Simulation summary

Within PET-OMat-S (machine-learned potential), intermetallic VIr₄Fe₃ [I4/mmm] (remark: not the ground state; doubtful: it relaxed to a cell whose proportions differ from the given one's by over 8%) is found to have a formation energy of -0.2 eV per atom.